Computed values

Task: estimate the r2SCAN+rVV10 result for the reaction MoO2(acac)2 → MoO2(acac)* + acac* (MoO2(acac)2 = bis(acetylacetonato)dioxomolybdenum) on amorphous TiO2 with 4.1 OH per nm² (1.46 nm² cell) (remark: not checked against measurements; one patch of a glass that a learned potential made).
Answer: reaction energy (from the separated reactants to the adsorbed products) -2.12 eV

Task: estimate the r²SCAN result for an O vacancy holding one H (charge 0; as H on metal; the missing O was bonded to 3 Ga; nearest metals Ga at 1.7 Å, Ga at 1.9 Å, Ga at 2.1 Å, Zn at 2.6 Å and Zn at 3.4 Å) in amorphous gallium-zinc oxide (1:2 Ga:Zn) (remark: not checked against measurements; a learned potential made the glass; it may ionize in a larger cell; this form is never the stable one in HSE06).
Answer: standard deviation of the whole ESR pattern from In, Ga and H hyperfine splittings 85.4 mT, standard deviation of the whole ESR pattern from In, Ga and H hyperfine splittings (without the nucleus that adds most) 8.9 mT and participation ratio of the spin (as a share of a cell of about 160 atoms) 0.041

Q: What does PBE0-D3(BJ)//ωB97X-D3(BJ) give for the gas-phase dissociative electron attachment e⁻ + ReOF → ReF⁻ + O (remark: not checked against measurements)?
A: The thermochemical threshold energy at 0 K is 5.43 eV.

Q: What does r2SCAN ΔSCF on r2SCAN+rVV10 geometries give for a surface Zn atom (bonded to 3 O, and to O of the adsorbate; 1.6 Å below the adsorbate-free surface's top heavy atom) beside intact adsorbed H2O on bare amorphous InGaZnO4 (coverage 0.86 per nm²) (remark: its lab check passed, but had no case like this; one small patch, and a learned potential made the glass; its calibration, in a metal, may not carry over; at best metastable, as a reacted form is lower)?
A: The core-level Zn 2p3/2 binding energy (from the vacuum level of the adsorbate-free surface, calibrated to one measured line) is 1027.59 eV.